Computed values

crystal, case, method, remark, electron Schottky barrier height with polarization pointing away from the interface [eV], n-type SBH (polarization into the interface) [eV], hole barrier height for polarization directed away from the interface [eV], p-type SBH (polarization into the interface) [eV]
a shorted capacitor of polar (Pca21) Hf0.5Zr0.5O2 (111) between Ru(0001) electrodes, "6 cation planes thick, ordered alloy, hcp Ru strained to fit the film, abrupt single-domain model, polarization counted from cubic fluorite, with Nb in place of all the outermost cations and 1/2 O added for each outermost cation at its top interface, polarized toward the top interface", PBEsol with a finer k-mesh on r2SCAN+rVV10 geometries, the same calculation in HSE06 missed its lab check; the film became distorted at an interface, 1.65, 1.54, 2.44, 2.55
a shorted capacitor of wurtzite AlN (0001) between Al(110) electrodes, "8 cation planes thick, fcc Al strained to fit the film, abrupt single-domain model", PBEsol on r2SCAN+rVV10 geometries, the same calculation in HSE06 missed its lab check, 1.98, 2.02, 2.24, 2.20
parallel-plate capacitor of wurtzite-type AlN(0001) with both Pt(110) plates grounded, "8 cation layers thick, fcc Pt strained to match the film, abrupt interfaces, single domain", RPBE on r2SCAN+rVV10 geometries, the same calculation in HSE06 missed its lab check; an electrode reconstructed, 3.11, 2.97, 1.22, 1.36
polar Pca2_1 ZrO2(001) slab between the (111) faces of two rhodium electrodes shorted together, "single-domain film of 8 cation layers, sharp interfaces, fcc Rh electrodes strained to the film lattice, P relative to cubic fluorite", r2SCAN+rVV10, the same calculation in HSE06 missed its lab check, 2.04, 2.41, 2.37, 2.00
zero-bias junction of FE ZrO2(001) (Pca2_1) with Mo-terminated MoN(0001) on both sides, "t_FE = 8 cation layers, MoN (NiAs type) strained to the FE, abrupt interfaces, single domain, P referenced to Fm-3m fluorite", LDA on r2SCAN+rVV10 geometries, the same calculation in HSE06 missed its lab check; the electrode is strained by up to 7.6%, 0.92, 1.58, 2.89, 2.23
wurtzite-phase GaN (0001) layer between two grounded Co (0001) contacts, "8 cation planes thick, hcp Co strained to fit the film, abrupt single-domain model", HSE06 band edges on the r2SCAN+rVV10 line-up, "this method missed its lab check; an electrode reconstructed; in GaN, electron barriers came out too high and hole barriers too low", 1.12, 1.69, 2.12, 1.54
polar Pca2_1 Hf0.5Zr0.5O2(001) slab between the (0001) faces of two rhenium electrodes shorted together, "thickness: 8 cation planes, alloy: ordered, electrodes: hcp Re strained to the film, model: abrupt single-domain, P reference: cubic fluorite", PBEsol on r2SCAN+rVV10 geometries, the same calculation in HSE06 missed its lab check; the electrode is strained by up to 5.5%, 1.43, 1.97, 2.64, 2.10
a shorted capacitor of tetragonal (P4mm) BaTiO3 (001) between SrO-ended SrRuO3(001) electrodes, "17 cation planes thick, ending in TiO2, cubic perovskite SrRuO3 strained to fit the film, abrupt single-domain model, with Zr in place of all the outermost cations at its top interface, polarized away from the top interface", PBEsol on r2SCAN+rVV10 geometries, "the same calculation in HSE06 missed its lab check; a band edge is near the Fermi level in r2SCAN+rVV10, so carriers may spill into the film", 0.61, 0.08, 1.20, 1.73
parallel-plate capacitor of wurtzite-type AlN(0001) with both Pd(111) plates grounded, "8 cation layers thick, fcc Pd strained to match the film, abrupt interfaces, single domain", PBEsol with a finer k-mesh on r2SCAN+rVV10 geometries, the same calculation in HSE06 missed its lab check, 3.10, 2.76, 1.11, 1.45
parallel-plate capacitor of wurtzite-type GaN(0001) with both Ag(111) plates grounded, "8 cation layers thick, fcc Ag strained to match the film, abrupt interfaces, single domain", HSE06 band edges on the r2SCAN+rVV10 line-up, "this method missed its lab check; in GaN, electron barriers came out too high and hole barriers too low", 2.24, 1.37, 1.04, 1.91
zero-bias junction of FE HfO2(001) (Pca2_1) with N-terminated WN(0001) on both sides, "t_FE = 8 cation layers, WN (NiAs type) strained to the FE, abrupt interfaces, single domain, P referenced to Fm-3m fluorite", r2SCAN+rVV10, the same calculation in HSE06 missed its lab check; the electrode is strained by up to 6.7%; an electrode reconstructed, 1.95, 4.52, 3.14, 0.57
tetragonal PbTiO3(001) thin film (space group P4mm) with platinum (001) top and bottom electrodes shorted together, "17 cation planes thick, ending in TiO2, fcc Pt strained to fit the film, abrupt single-domain model, with Zr in place of all the outermost cations at its top interface, polarized away from the top interface", PBEsol with a finer k-mesh on r2SCAN+rVV10 geometries, the same calculation in HSE06 missed its lab check, 0.40, 0.35, 1.30, 1.35
"shorted SrRuO3(001)/PbTiO3(001)/SrRuO3(001) MFM stack (tetragonal P4mm ferroelectric, SrO electrode termination)", "9 cation planes thick, ending in TiO2, cubic perovskite SrRuO3 strained to fit the film, abrupt single-domain model, polarity named as it started", spin-polarized r2SCAN+rVV10 on geometries relaxed without spin, the same calculation in HSE06 missed its lab check; the film is so thin that its interfaces distort its middle; the film lost most of its polarization as it relaxed; sensitive to spin, 0.64, 0.61, 1.18, 1.21
zero-bias junction of FE Hf0.5Zr0.5O2(001) (Pca2_1) with Ti-terminated TiN(111) on both sides, "8 cation planes thick, ordered alloy, rock-salt TiN strained to fit the film, abrupt single-domain model, polarization counted from cubic fluorite, with 1 O removed for each outermost cation at its top interface, polarized toward the top interface", PBEsol on r2SCAN+rVV10 geometries, "the same calculation in HSE06 missed its lab check; a band edge is near the Fermi level in r2SCAN+rVV10, so carriers may spill into the film", 0.69, 0.19, 3.32, 3.82
polar Pca2_1 Hf0.5Zr0.5O2(001) slab between the (110) faces of two molybdenum electrodes shorted together, "8 cation planes thick, ordered alloy, bcc Mo strained to fit the film, abrupt single-domain model, polarization counted from cubic fluorite, with 1 O removed for each outermost cation at its top interface, polarized away from the top interface", LDA on r2SCAN+rVV10 geometries, the same calculation in HSE06 missed its lab check, 1.10, 1.25, 2.88, 2.74
a shorted capacitor of polar (Pca21) Hf0.5Zr0.5O2 (001) between W(110) electrodes, "8 cation planes thick, ordered alloy, bcc W strained to fit the film, abrupt single-domain model, polarization counted from cubic fluorite, with 1/6 O removed for each outermost cation at its top interface, polarized away from the top interface", PBEsol on r2SCAN+rVV10 geometries, the same calculation in HSE06 missed its lab check, 1.33, 1.62, 2.72, 2.43
tetragonal KNbO3(001) thin film (space group P4mm) with gold (001) top and bottom electrodes shorted together, "17 cation planes thick, ending in KO, fcc Au strained to fit the film, abrupt single-domain model", HSE06 band edges on the r2SCAN+rVV10 line-up, "this method missed its lab check; a band edge is near the Fermi level in r2SCAN+rVV10, so carriers may spill into the film", 2.08, 1.65, 0.83, 1.26
tetragonal BaTiO3(001) thin film (space group P4mm) with iron (001) top and bottom electrodes shorted together, "17-cation-layer film, TiO2 termination, bcc-Fe strained to the film lattice, abrupt monodomain model", PBEsol on r2SCAN+rVV10 geometries, "the same calculation in HSE06 missed its lab check; carriers spilled into the film in r2SCAN+rVV10, so barriers and fields reflect a pinned band edge, not the interface", 0.06, -0.22, 1.76, 2.04
parallel-plate capacitor of wurtzite-type GaN(0001) with both Mo(110) plates grounded, "8 cation monolayers, single-domain state, abrupt contacts to body-centred cubic Mo strained onto the film", PBEsol with a finer k-mesh on r2SCAN+rVV10 geometries, "the same calculation in HSE06 missed its lab check; a band edge is near the Fermi level in r2SCAN+rVV10, so carriers may spill into the film; in GaN, electron barriers came out too high and hole barriers too low", 0.08, 1.10, 1.82, 0.80
(0001)-oriented wurtzite AlN between short-circuited (110)-oriented CoSi2 electrodes, "ferroelectric thickness 8 cation layers, mismatch strain applied to fluorite-phase CoSi2, abrupt junctions, one domain", RPBE on r2SCAN+rVV10 geometries, the same calculation in HSE06 missed its lab check, 1.42, 2.49, 2.94, 1.88
a shorted capacitor of wurtzite Al0.67Sc0.33N (0001) between Al(111) electrodes, "8 cation planes thick, ordered alloy with zigzag chains of the rarer cation, fcc Al strained to fit the film, abrupt single-domain model, with 1/3 O added for each outermost cation at its top interface, polarized toward the top interface", TASK on r2SCAN+rVV10 geometries, the same calculation in HSE06 missed its lab check; an electrode reconstructed, 1.23, 1.07, 2.71, 2.86
parallel-plate capacitor of wurtzite-type Al0.75Y0.25N(0001) with both Cu(111) plates grounded, "8-cation-layer monodomain film, zigzag-chain ordering of the minority cation, abrupt interfaces, face-centered cubic copper strained to match", LDA on r2SCAN+rVV10 geometries, the same calculation in HSE06 missed its lab check, 1.27, 1.32, 1.52, 1.47
parallel-plate capacitor of wurtzite-type Al0.67Sc0.33N(0001) with both Rh(111) plates grounded, "8-cation-layer monodomain film, zigzag-chain ordering of the minority cation, abrupt interfaces, face-centered cubic rhodium strained to match", HSE06 band edges on the r2SCAN+rVV10 line-up, this method missed its lab check, 2.11, 2.17, 2.10, 2.04
"shorted LaNiO3(001)/BaTiO3(001)/LaNiO3(001) MFM stack (tetragonal P4mm ferroelectric, LaO electrode termination)", "film: 17 cation layers, termination: TiO2, electrodes: LaNiO3 (cubic perovskite) strained to the film, model: abrupt single-domain", HSE06 band edges on the r2SCAN+rVV10 line-up, "this method missed its lab check; carriers spilled into the film in r2SCAN+rVV10, so barriers and fields reflect a pinned band edge, not the interface", 0.78, 0.08, 2.52, 3.23
wurtzite AlN (0001) film sandwiched between short-circuited SrO-terminated SrIrO3(001) electrodes, "8-cation-layer film, SrIrO3 (cubic perovskite) strained to the film lattice, abrupt monodomain model", spin-polarized r2SCAN+rVV10 on geometries relaxed without spin, "the same calculation in HSE06 missed its lab check; an electrode reconstructed; carriers spilled into the film in r2SCAN+rVV10, so barriers and fields reflect a pinned band edge, not the interface", 4.97, 1.94, -0.14, 2.89
wurtzite-phase Al0.67Sc0.33N (0001) layer between two grounded Hf (0001) contacts, "8 cation layers thick, ordered alloy with zigzag minority-cation chains, hcp Hf strained to match the film, single domain", spin-polarized r2SCAN+rVV10 on geometries relaxed without spin, "the same calculation in HSE06 missed its lab check; an interface reacted; a band edge is near the Fermi level in r2SCAN+rVV10, so carriers may spill into the film", 0.17, 0.85, 3.03, 2.35
a shorted capacitor of tetragonal (P4mm) BaTiO3 (001) between Co-ended CoAl(001) electrodes, "17 cation planes thick, ending in BaO, CsCl-type CoAl strained to fit the film, abrupt single-domain model", LDA on r2SCAN+rVV10 geometries, "the same calculation in HSE06 missed its lab check; sensitive to spin; carriers spilled into the film in r2SCAN+rVV10, so barriers and fields reflect a pinned band edge, not the interface", 0.37, -0.21, 1.39, 1.97
a shorted capacitor of wurtzite Al0.67Sc0.33N (0001) between Pt(111) electrodes, "8 cation planes thick, ordered alloy with zigzag chains of the rarer cation, fcc Pt strained to fit the film, abrupt single-domain model, with 1/3 H added for each outermost cation at its top interface, polarized away from the top interface", RPBE on r2SCAN+rVV10 geometries, the same calculation in HSE06 missed its lab check, 1.79, 1.95, 1.22, 1.06
shorted capacitor of wurtzite Al0.67Sc0.33N (0001) on Ti-ended TiN(111) and under Ru(0001), "8 cation planes thick, ordered alloy with zigzag chains of the rarer cation, rock-salt TiN and hcp Ru strained to fit the film, abrupt single-domain model, polarized toward the top interface", PBEsol on r2SCAN+rVV10 geometries, the same calculation in HSE06 missed its lab check; the bottom electrode is strained by up to 5.6%, 0.52, 1.37, 2.36, 1.51
a shorted capacitor of wurtzite Ga0.67Sc0.33N (0001) between N-ended WN(0001) electrodes, "8 cation planes thick, ordered alloy with zigzag chains of the rarer cation, NiAs-type WN strained to fit the film, abrupt single-domain model", RPBE on r2SCAN+rVV10 geometries, the same calculation in HSE06 missed its lab check; an electrode reconstructed, 2.69, 2.24, 0.45, 0.91
Pca2_1 Hf0.5Zr0.5O2(001) ferroelectric capacitor with Si-terminated CoSi2(001) electrodes under short-circuit boundary conditions, "8 cation planes thick, ordered alloy, fluorite-type CoSi2 strained to fit the film, abrupt single-domain model, polarization counted from cubic fluorite, with 1 O removed for each outermost cation at its top interface, polarized toward the top interface", HSE06 band edges on the r2SCAN+rVV10 line-up, this method missed its lab check; the electrode is strained by up to 5.1%, 1.73, 0.83, 3.98, 4.89
zero-bias junction of FE Hf0.5Zr0.5O2(111) (Pca2_1) with W-terminated WN(0001) on both sides, "single-domain ordered-alloy film of 6 cation layers, abrupt interfaces, NiAs-type WN coherently strained to the film, cubic fluorite as the polarization reference", HSE06 band edges on the r2SCAN+rVV10 line-up, this method missed its lab check, 1.78, 2.41, 3.95, 3.32